## aqueous [Ce(C2H3O2)2(H2O)6]²⁺, bicapped square antiprismatic, singlet, ligand bound by 4 carboxyl O; ligand, in any protonation state: acetate
ωB97M-V/SMD//B3LYP-D4 with no outer waters results
lowest Wiberg bond order from Ce to the ligand's carboxyl O: 0.49
highest Wiberg bond order from Ce to the ligand's carboxyl O: 0.51
lowest Wiberg bond order from Ce to water: 0.35
highest Wiberg bond order from Ce to water: 0.39